Calculated properties

uncovered (111) face of In2O3 in its bixbyite form, Cl atom (bonded to O of the surface) of reacted Cl2 (split into Cl (on O) and Cl (on In)), 0.56 nm⁻² coverage; r2SCAN ΔSCF on r2SCAN+rVV10 geometries (remark: its lab check passed, but had no case like this; other products may be lower; less sure, as electrons probably drifted into a level that the hole pulls down); binding energy Eb of the chlorine 2p3/2 level with respect to the vacuum level of the surface without adsorbates (calibrated to one measured line) 205.44 eV
alpha-quartz silica, gallium-for-silicon substitution neighboring a sulfur-for-oxygen substitution (GaSi–SO), charge 0, spin 1/2, about C1 symmetry, nucleus: O with 2 Si at 1.61 to 1.62 Å, 3.07 Å from the atom with the most spin; HSE06; ¹⁷O HFC principal value Aii (lowest in magnitude) -2.07 MHz; intermediate-magnitude principal value of the ¹⁷O hyperfine tensor -2.09 MHz; ¹⁷O HFC principal value Aii (greatest in magnitude) -6.79 MHz; core correction A1c to the ¹⁷O Fermi-contact hyperfine coupling 1.03 MHz
indium phosphide, nitrogen-for-phosphorus substitution neighboring an oxygen-for-phosphorus substitution (NP–OP), charge +1, Cs symmetry, local vibrational mode: the 2nd highest of 6; RPBE at r2SCAN's lattice (remark: the structure may be metastable in r2SCAN); harmonic vibrational frequency (64-site supercell, single k-point) 421 cm^-1
initially bare NbN(100) with 2.6 × 10¹⁴ N cm⁻² replaced by O, reaction N(surface) + 1/2 O2(g) → O(surface) + 1/2 N2(g), 0.78 nm² slab cell; rev-vdW-DF2//r2SCAN+rVV10 (remark: not checked against measurements; a rebuilt layer, which a real surface needn't reach); mean ΔE_rxn from zero up to this coverage -1.70 eV
wurtzite AlN in P63mc, Sb on N's site, charge +3, spin 3/2, about C3v symmetry, nucleus: N with 4 Al at 1.83 to 1.92 Å, 3.17 Å from the atom with the most spin, mean of 6 alike; HSE06 (remark: the ground state is unsure); smallest-magnitude principal value of the ¹⁴N hyperfine tensor 1.82 MHz; ¹⁴N A-tensor eigenvalue of intermediate magnitude 1.84 MHz; largest-magnitude principal value of the ¹⁴N hyperfine tensor 6.45 MHz; part of the ¹⁴N hyperfine constant a_iso due to core-electron spin polarization -1.42 MHz
amorphous In-Ga oxide (In:Ga = 1:5), Ga atom (with a share of the trapped electrons; neighbours O at 1.85, 1.89 and 1.95 Å; nearest metal In at 2.53 Å; 4.82 Å from the defect) at interstitial H (charge -1; as a hydroxyl; nearest metals Ga at 2.2 Å, Ga at 2.4 Å, In at 2.7 Å, In at 3.0 Å and Ga at 3.2 Å); LAK on r2SCAN geometries (remark: such values missed their lab check; a learned potential made the glass; metals trap two of the electrons, and in HSE06 such forms are almost never as stable as charge +1; includes a lasting rearrangement of the glass; the sign means little, as η is near 1); ⁷¹Ga quadrupolar coupling constant C_Q 19.8 MHz; quadrupole asymmetry parameter η 0.96
aminated monoclinic HfO2(001), with 3.8 bridging NH2 and 3.8 bridging OH per nm², C atom (in C6H18HfN3; bonded to 3 H and N; one of 6 alike) of the adsorbed product of the step N-H* + Hf(NMe2)4 → N-Hf(NMe2)3* + HNMe2, coverage 0.95 per nm²; PBEsol ΔSCF on r2SCAN+rVV10 geometries (remark: not checked against measurements; the surface is metastable, as it has a lower form; the product may have lower forms); carbon 1s core-electron binding-energy shift relative to C bonded to 3 H and N in gaseous Hf(NMe2)4, averaged over 8 such atoms -1.20 eV
wurtzite ZnO in P63mc, Cu on Zn's site next to Li on Zn's site, charge -1, spin 1/2, about Cs symmetry, nucleus: Zn with 4 O at 1.95 to 1.98 Å, 3.25 Å from the atom with the most spin; HSE06; eQV_zz/h (⁶⁷Zn) -1.61 MHz; η 0.22; integrated spin magnetization in the atom's Voronoi volume 0.002 electrons; p-orbital spin population in the atom's PAW sphere 0.001 electrons; d-orbital spin population in the atom's PAW sphere 0.001 electrons
bare tetragonal SrTiO3(001), SrO-ended, ordered monolayer of the carboxylic acid C9H18O2 (R-COOH → RCOO* + H*, R = octyl, H* on a surface anion); optB88-vdW on rev-vdW-DF2 geometries (remark: not checked against measurements; a small difference, which magnifies errors); reaction energy ΔEr per molecule inserted into the monolayer (from 3.30 to 4.95 molecules/nm², negative if downhill) -2.5 eV
gallium nitride, manganese-for-gallium substitution neighboring an oxygen-for-nitrogen substitution (MnGa–ON), lowest formation energy configuration for each q; HSE06 (remark: the pair may not be bound; not checked against measurements); ΔE^f (q = +2, EF = Ev, hydrostatic, ΔV/V0 = -1.5%) 27 meV; ΔE^f (q = +2, EF = Ev, hydrostatic, ΔV/V0 = +1.5%) -28 meV; change in defect formation energy at -2% biaxial strain in the (001) plane for charge state +2, with the Fermi level at the VBM 243 meV; change in defect formation energy at +2% biaxial strain in the (001) plane for charge state +2, with the Fermi level at the VBM 6 meV; formation energy at -1% strain under [100] uniaxial stress relative to the unstrained crystal, charge state +2, energetically most favourable orientation, Fermi level at the valence band maximum 79 meV; formation energy at +1% strain under [100] uniaxial stress relative to the unstrained crystal, charge state +2, energetically most favourable orientation, Fermi level at the valence band maximum 8 meV
CO adsorbed on Al/Cu-terminated θ-CuAl2(101); rev-vdW-DF2; ΔE_ZPE,ads 0.03 eV; sum of net atomic Bader charges over the adsorbate -2.18 e; adsorption-induced work function change at a coverage of one adsorbate per 1.41 nm² 0.02 eV; wavenumber of the stiffest harmonic adsorbate mode 1118 cm^-1
NiCp2 adsorbed on Ni/Si-terminated NiSi(111) precovered with 5.2 Cl per nm², slab cell with a surface area of 1.54 nm²; rev-vdW-DF2 (remark: the layer rearranges into a higher form than its reference, and a lower one may exist; the search may have missed a lower arrangement of the layer); sum of net atomic Bader charges over the adsorbate -0.70 e; ΔΦ_ads -0.79 eV; wavenumber of the stiffest harmonic adsorbate mode 3158 cm^-1
reaction Ir(cod)(Cp)* → Ir(Cp)* + cod* on Ir(211) precovered with 7.7 CO per nm², 1.82 nm² cell, cod: 1,5-cyclooctadiene; rev-vdW-DF2 (remark: this method missed its lab check on clean surfaces' barriers; the barrier may be too high, as the path starts above the reactants' lowest state; no saddle was found on the path); energy of the highest point on the proposed path relative to the adsorbed reactant 5.90 eV; barrier along the proposed path, relative to the gas-phase reactant 4.23 eV
γ-InSe (R3m) doped with P on 6.25% of the Se sites (1.1×10²¹ cm⁻³), bulk layered material, dopants in the neutral charge state, periodically repeated, on the site beside 3 In below the midplane of its layer (along z), pristine-host r2SCAN+rVV10 cell, 3m point symmetry, without SOC; HSE06 on r2SCAN+rVV10 geometries (remark: this method missed its lab check; another form is close in energy, and other methods may prefer it); increase in the optical gap ΔEg,opt (undoped host, rigid bands, equal hole density) 0.926 eV; Drude effective mass for an equal density of holes in the rigid bands of the undoped host 0.640 m0; unscreened plasma energy Ep for an equal density of holes in the frozen band structure of the undoped crystal 1.51 eV
Si(100)-(2×1), with one H on each dimer atom, etch step (*O)(*Si)(*SiH)SiH + HCl(g) → (*O)(*SiH)SiHCl + *SiH (HCl breaking the Si-Si back bond; O inserted in one of its back bonds), 1.18 nm² cell; rev-vdW-DF2//r2SCAN+rVV10 (remark: not checked against measurements); reactant adsorption energy (negative if bound) -0.32 eV
clean Cu(111), Sb atom (bonded to 3 Cu of the surface) of reacted SbBr3 (split into Sb (on Cu) and 3 × Br (on Cu)), 1.14 nm⁻² coverage; r2SCAN ΔSCF on r2SCAN+rVV10 geometries (remark: its lab check passed, but had no case like this; its calibration, in a metal, may not carry over; other products may be lower); Sb 3d5/2 core-level binding energy relative to EF (calibrated against one experimental peak) 526.92 eV
Ag_5 on clean RuO2(110), best structure from the search, no reaction with the substrate; PBEsol (remark: the same calculation in r2SCAN+rVV10 missed its lab check; the slab's magnetism may be an artefact); binding energy per atom relative to isolated adatoms (positive = bound) 0.81 eV; energy required to detach a single atom from the cluster onto the bare surface as an isolated adatom 1.07 eV; ΔE per atom relative to bulk metal 0.64 eV; average energy per atom needed to remove all atoms of the cluster from the surface to vacuum as free atoms 2.45 eV; fragmentation energy into adsorbed clusters of 3 and 2 atoms 0.93 eV
the reaction MoH2(cyclo[CCHCHCHCH])(Cp)* → MoH2(Cp)* + cyclo[CCHCHCHCH]* on Mo/Si-terminated tetragonal MoSi2(110); optB88-vdW//rev-vdW-DF2 (remark: this method puts whole depositions too far uphill; an adsorbate's ring lies on the surface, and has nearly left its metal); reaction energy with each species adsorbed separately 0.51 eV
atomic N adsorbed on hydroxylated α-Al2O3(0001), with 5.1 terminal OH and 5.1 bridging OH per nm², adsorbate density 0.73 nm^-2; r2SCAN+rVV10 (remark: at best metastable, as a reacted form is lower in r2SCAN+rVV10); adsorbate charge state from Bader charge analysis (net charge, electron gain negative) -0.04 e; vacuum-level change caused by the adsorbate -0.01 eV; adsorbate spin magnetic moment from Hirshfeld partitioning (absolute value) 2.80 μ_B
isolated slab of 6 cation layers cleaved from bulk Fm-3m fluorite CeO2 parallel to (100), with 1 × (3 O → 2 N) substitution on each surface per 29 Å² cell; r2SCAN+rVV10 (remark: not checked against measurements); relative change in interlayer spacing from the bulk value for cation layers 1 and 2 (layer 1 at the surface, mean of the two faces) -5.8 %; relative change in interlayer spacing from the bulk value for cation layers 2 and 3 (layer 1 at the surface, mean of the two faces) -0.3 %; relative change in interlayer spacing from the bulk value for cation layers 3 and 4 (layer 1 at the surface, mean of the two faces) 0.0 %
a single Mn adatom at a close-packed step of Al(100); transition-state theory on RPBE with r2SCAN+rVV10's prefactor (remark: the same calculation in r2SCAN+rVV10 missed its lab check on barriers; the adatom is metastable, as it's lower once it enters or rearranges the surface); jump rate per path over the step edge to the lower terrace at 25 °C 9e-05 s⁻¹; jump rate per path over the step edge to the lower terrace at 100 °C 0.22 s⁻¹; jump rate per path over the step edge to the lower terrace at 250 °C 1500 s⁻¹; jump rate per path over the step edge to the lower terrace at 400 °C 210000 s⁻¹
the reaction HCOOH* → HCOO* + H* on Ru(0001) precovered with 1.3 chd per nm², 1.59 nm² cell, chd: 1,3-cyclohexadiene; r2SCAN+rVV10//rev-vdW-DF2 (remark: the same calculation in rev-vdW-DF2 missed its lab check on clean surfaces' barriers; the search may have missed a lower arrangement of the layer; any barrier to entering the layer is left out); transition-state level on the energy profile, with the gas-phase reactant as zero -0.79 eV
amorphous As2Se3, one He atom, at one cell's bottleneck, centred 2.15 Å from the nearest atom of the undisturbed glass, closest contact He to Se 2.62 Å; r2SCAN+rVV10 (remark: a learned potential made the glass; the top is approximate, as no saddle converged); hopping distance for the barrier crossing 5.3 angstrom; maximum net displacement of a glass atom in the jump over the barrier 0.7 angstrom; activation energy for that single hop out of the shallower well (coarser computational settings) 0.21 eV; ΔE‡ for that one hop from the deeper to the shallower site (coarser settings) 0.39 eV
monoclinic zirconia, silicon-for-zirconium substitution neighboring the oxygen self-interstitial (Si(Zr)–O(i)), charge +1, spin 1/2, about C1 symmetry, nucleus: Si with 6 O at 1.73 to 1.87 Å, part of the defect, 1.85 Å from the atom with the most spin; DD-PBE0 on HSE06 geometries (remark: the isotropic part lacks core polarization); ²⁹Si a_iso 15.7 MHz; ²⁹Si anisotropic HFCC A_aniso (A∥ = A_iso + 2A_aniso) -0.45 MHz
gaseous CH3I, name: iodomethane; binary-encounter-Bethe (BEB) theory on G0W0 levels//ωB97X-D3(BJ) (remark: not checked against measurements); electron energy at the peak of the ionisation cross section 59 eV
cubic scandium oxide, platinum-for-scandium substitution (PtSc), at the 24d position, 6 × O at ⟨d⟩ = 2.12 Å, dopant-favourable limit of the growth conditions (Δμ_Pt = 0 eV, Δμ_Sc = -8.01 eV, zero = pure element); r2SCAN with HSE06 band edges (remark: not checked against measurements); defect formation energy at the valence band maximum (q = -3) 12.61 eV; energy of defect formation with the Fermi level at the gap centre 1.59 eV
pristine (101) facet of anatase TiO2, C atom (bonded to 3 H and C) of intact adsorbed EtCOOH, 0.86 nm⁻² coverage; r2SCAN ΔSCF on r2SCAN+rVV10 geometries (remark: not checked against measurements); C 1s chemical shift relative to C bonded to 3 H and C in gas-phase EtCOOH -0.42 eV; initial-state part of the C 1s shift (relative to C bonded to 3 H and C in gaseous EtCOOH) 0.86 eV; final-state (screening) part of the C 1s shift (relative to C bonded to 3 H and C in gaseous EtCOOH) -1.28 eV
second transition state in the aqueous oxidation of the Si-H bond of SiF3-H by H2O2 with F⁻, 3 further explicit waters, etchant at 1 mol/L, its parts already together, multistep oxidation; at this point: Si-O forms and H transfer; B3LYP-D4/C-PCM; r(Si–H_leaving) 1.465 angstrom; magnitude of the imaginary frequency ν‡ 43 cm^-1; bond-forming Si–O distance 2.806 angstrom; attack angle relative to the bond to the leaving group 71 °
surface step Rh(CH3C(O)CHC(CH2)O)(CO)2* → Rh(CO)2* + CH3C(O)CHC(CH2)O* on the Rh(100) surface; r2SCAN+rVV10//rev-vdW-DF2 (remark: the same calculation in rev-vdW-DF2 missed its lab check); transition-state energy relative to the adsorbed reactant 0.46 eV
cubic SrTiO3 (Pm-3m) with Cl/(Cl+O) = 1.23% (6.2×10²⁰ cm⁻³), neutral dopants arranged periodically, fixed undoped r2SCAN cell, without spin-orbit interaction; LAK on r2SCAN geometries (remark: the same calculation in HSE06 missed its lab check; forms that distort the whole host were lower); calculated band gap change of the undoped host at the same electron concentration in a jellium background 0.053 eV; m*_opt (undoped host + jellium, same electron concentration) 0.750 m0; unscreened ħω_p (undoped host, same electron count, jellium background) 1.07 eV
Aurivillius-phase SrBi2Ta2O9 in Cmc21, Ir on Bi's site; HSE06 (remark: spin-orbit coupling matters here, and is left out; less sure for a partly filled d or f shell; a charge may not be stable; the host's gap is unsure); (−/0) CTL above the VBM 3.14 eV; (−/0) CTL below the CBM 0.62 eV; (2−/−) CTL above the VBM 3.29 eV; (2−/−) CTL below the CBM 0.46 eV
hydroxylated (010) surface of β-Ga2O3 with terminal and bridging OH densities of 5.8 and 5.8 nm⁻², respectively, reaction O-H* + Ga(acac)3 → O-Ga(acac)2* + Hacac (first ligand exchange), in-plane supercell area 1.37 nm²; HSE06-D3(BJ)//r2SCAN+rVV10 (remark: r2SCAN+rVV10 missed its lab check on barriers; the path ends above the lowest product, and the step's own rise may be far lower); ΔE‡_overall, largest rise from any state to a subsequent one, desorption step included 1.27 eV